r²SCAN run on diffusion of the Si vacancy along the coincidence interface of Si-terminated CoSi2(111) with Ti(0001), matched at 7:12 surface cells, rotated by 10.9°, Ti strained by -2.2% and -2.2% (remark: this method missed its lab check; an idealized interface; metastable, as the host can rebuild around the defect; the host has moments that may be an artifact; not relaxed in its magnetic state; the interface was relaxed in a higher electronic state) finished: E_seg relative to the same defect in bulk CoSi₂ (negative = bound) = -0.80 eV